Calculated properties

We ran DFT (LDA) on TiCuAu (P6/mmm) and found that its N(E) within ~0.4 eV of EF is 0.754 states/eV per atom.
We ran DFT-PBEsol on Cr5Mn (No. 65) and found that its magnetic moment per atom is 0.02 μB/atom.
We ran DFT-PBEsol on Pd5Ag2Te (I4mm) and found that its formation energy per atom is -0.14 eV/atom.
When BaLa2Mn2O7 (No. 63) is calculated with DFT (r2SCAN), the maximum site-projected spin moment is 3.810 Bohr magnetons.
We ran DFT-PBEsol on Zr3Co2In3 (P-62m) and found that its formation energy per atom is -0.41 eV/atom.
When coesite (silicon(IV) oxide) (No. 15) is calculated with hybrid DFT (HSE06), the computed band gap is 7.69 eV. Experiment gives SiO2 (phase not stated) a band gap of 8.95 eV.
We ran DFT (r2SCAN) on Mo4Ru5Al (No. 123) and found that its average volume per atom is 14.4 A^3/atom.
We ran DFT-PBEsol on SnSb2O6 (No. 15) and found that its average volume per atom is 12.8 A^3/atom.
We ran PET-OMat-S (machine-learned potential) on Bi2Sb2Se3Te3 (No. 44) and found that its formation energy per atom is -0.04 eV/atom.
We ran DFT (r2SCAN) on FeCo6Ga3 (No. 11) (ε_[100] = -1.5%, uniaxial) and found that its magnetic moment per atom is 1.12 μB/atom.
When CrPt9Au2 (No. 123) (at the lattice parameters of CrPt9Cu2) is calculated with hybrid DFT (HSE06), the N(E) within ~0.4 eV of EF is 0.590 states/eV per atom, the spin polarisation near the Fermi level is 3.52 % and the maximum site-projected spin moment is 3.039 Bohr magnetons.
When Ca2Ni4AgBi3 (No. 115) is calculated with DFT (r2SCAN), the N(E) within ~0.2 eV of EF is 0.536 states/eV per atom.
We ran N12-SX on BaMgAg2As2O8 (No. 147) and found that its computed smallest valence-to-conduction band gap at the same k-point is 3.995 eV.
When TiNi3 (No. 225) is calculated with hybrid DFT (HSE06), the computed band gap is 0.00 eV.
When Pt4In3Tl (No. 69) is calculated with optPBE-vdW, the average volume per atom is 19.0 A^3/atom.
When SbSnPS6 (No. 146) is calculated with MACE-MPA-0 (machine-learned potential), the lowest zone-center optical phonon frequency (negative if imaginary) is 58.42 cm-1.